Computed values

| Crystal | System | Method | Product Ge-F bond length (new bond) [Å] | Product Ge-H bond length (new bond) [Å] |
|---|---|---|---|---|
| Ge(110):H (1 H per top Ge) | etch step (*Ge)(*GeH)GeF2 + HF(g) → (*GeH)GeF3 + *GeH (HF breaking the Ge-Ge back bond; once the site has reacted with 1 HF), in-plane cell area of 1.36 nm² | r2SCAN+rVV10 | 1.74 | 1.54 |